Simulation summary

When an atomically thin sheet of monoclinic Mo3S4SeTe (space group Cm) (number of layers: 1) is calculated with PET-OMat-S+D3(BJ) (machine-learned potential), the formation enthalpy is -0.7 eV atom⁻¹.